Simulation summary

formula & symmetry & system & functional & remark & result \\
\hline
Ru(0001) with 1.0 Cl per nm² on its terrace & - & etch step *RuCl + *Cl → RuCl2(g) (the Ru is an adatom, and takes Cl from the terrace), 1.01 nm² cell & r2SCAN+rVV10 & - & zero-point correction to the activation barrier -0.01 eV \\
gaseous Pt(CO)2(OH2) & - & name: aquadicarbonylplatinum & ωB97X-D3(BJ) & - & zero-point energy 1.073 eV; lowest harmonic wavenumber 34 cm-1; highest harmonic wavenumber 3941 cm-1 \\
dangling bond on a Ga atom back-bonded to two Sb and one O, near the interface between Al$_2$O$_3$ and GaSb(001) terminated by Ga & - & 0.2 Å into the GaSb from interface 1, the upper cation-terminated (001) face of GaSb against Al2O3, total charge 0, reaction: Ga• + H2 → Ga-H + H & HSE06 + transition-state theory with a kT/h prefactor & one path at one site in one model; the released atom ends up bonded, not free; not checked against measurements & log10 of the zero-point-corrected forward rate per second (at 125 °C) -2.9; log10 of the zero-point-corrected forward rate per second (at 400 °C) 3.8 \\
NiAl (nickel monoaluminide) & Pm$\bar{3}$m & Al-site P ($\mathrm{P_{Al}}$) & RPBE & not checked against measurements & formation energy relative to that of P's most stable site (extreme Ni-rich limit, where a native defect costs no energy) 0.00 eV; formation energy relative to that of P's most stable site (extreme Al-rich limit, where a native defect costs no energy) 0.00 eV; formation energy relative to that of P's most stable site (chemical potentials midway between their two extremes) 0.00 eV \\